DFT results

- hexagonal lithium calcium arsenide (LiCaAs) (#189): HSE06 calculated least direct gap 1.97 eV, calculated band gap with spin-orbit coupling 1.91 eV
- orthorhombic calcium neodymium aluminum oxide (CaNdAlO$_{4}$) (#63): r2SCAN (remark: 4f moments left out) net magnetic moment 0.00 μB per atom
- trigonal BiSiAsO$_{6}$ (#149), neutral O monovacancy: r2SCAN change of the net moment by a vacancy 0.00 μB
- La6Zn2O6Te2Se3 (I-4m2): HSEsol net magnetic moment 0.00 μB per atom
- tetragonal Al$_{2}$ZnGeAs$_{4}$(2 1 1) (#111): r2SCAN surface energy 0.91 J/m²
- monoclinic ZrY$_{5}$Ge$_{3}$Se$_{3}$ (#8): r2SCAN bulk modulus 76 GPa
- Mg3TeSe2 (Cc): r2SCAN+rVV10 bulk modulus 46 GPa
- hexagonal Cd$_{2}$Sr$_{4}$As$_{2}$Se$_{3}$ (#194): HSE06 calculated least direct gap 1.67 eV
- tetragonal manganese iron chromium nitride (Mn$_{5}$FeCr$_{6}$N$_{12}$) (#123): r2SCAN density 6.23 g/cm³, cohesive energy 4.79 eV/atom, states at Fermi level 0.21 per eV per atom
- tetragonal intermetallic Ti$_{4}$Al$_{2}$Bi (#129): PBEsol formation energy -0.31 eV per atom
- trigonal nickel cobalt telluride (NiCoTe$_{2}$) (#164), (01$\bar{1}$1) facet: r2SCAN work function 4.80 eV
- hexagonal intermetallic ErNiSn (#186): r2SCAN density 9.51 g/cm³, energy above competing phases 47 meV/atom, states at Fermi level 0.87 per eV per atom
- trigonal intermetallic LiCuAl(01$\bar{1}$1) (#164): r2SCAN work function 2.97 eV
- orthorhombic intermetallic Ni$_{5}$Al$_{6}$ (#71): r2SCAN formation energy -0.64 eV per atom
- orthorhombic Sc$_{3}$SiS$_{2}$ (#71): r2SCAN volume 18.7 Å³ per atom
- tetragonal Ga$_{2}$ZnGeAs$_{4}$ (#82), compare: mixture: RPBE volume in RPBE 24.35 Å³ per atom, formation energy in RPBE -0.230 eV per atom